- substitutional C on the Si site near the SiO₂/4H-SiC(112̄0) interface, d = 0.6 Å from interface 2 into a-SiO₂, first shell 1 C / 3 O: r2SCAN (remark: one site in one model; one charge is only metastable; the same calculation in HSE06 missed its lab check) +1/0 trap level above the valence band edge of 4H-SiC -0.03 eV
- extra carbon atom in an interstitial position near the Al₂O₃/SiC(0001) boundary (4H polytype), d = 5.4 Å into 4H-SiC, interface 2, 4H-SiC (0001̄) (C face)/Al₂O₃, q = +2: bonded to 1 C + 2 Si, q = -2: bonded to 4 Si: HISS (remark: one site in one model; its depth differs with its charge; the same calculation in HSE06 missed its lab check) +2/+1 trap level above the valence band edge of 4H-SiC 1.02 eV, 0/-1 trap level above the valence band edge of 4H-SiC 3.15 eV